DFT results

Crystal	Symmetry	System	Functional	Result
Al6AsSb5	C2, monoclinic	-	r2SCAN	V/N 28.3 Å³ per atom
Ag7Cu2	P-1, triclinic	(100) slab, film 9.3 angstroms in thickness	EAM (force field)	surface energy γ 1.18 J/m2
AuPSe4	P-1, triclinic	tellurium on the selenium site (TeSe) (site 3 of 4), substituted fraction x = 1/24	HSE06+D3(BJ)	substitution energy E_sub 0.38 eV
pyrite-type PdN2	-	-	r2SCAN	cell parameter a 5.016 Å
RuCu2O5	C2/m, monoclinic	neutral missing oxygen atom (VO) (4-fold site), periodic cell with 32 atoms	r2SCAN	mean radial displacement of the defect's first coordination shell (positive outward) 0.121 Å; max. displacement of host atoms 0.555 Å
RhPd3As8	R-3	-	SevenNet-0 (machine-learned potential)	lowest optical phonon frequency at Γ (imaginary shown as negative) 53.85 cm-1
Ti6C2N	P42/mnm	(100) surface, 7.4 Å film	r2SCAN	mean distance to the closest neighbouring atom 2.060 Å; film thickness (nucleus to nucleus) 6.461 Å; minimum nearest-neighbour distance 1.969 Å
ScAu2Zn	Fm-3m, cubic	(110) slab, film 4.6 angstroms in thickness	r2SCAN+D3(BJ)-ATM	calculated E_g 0.00 eV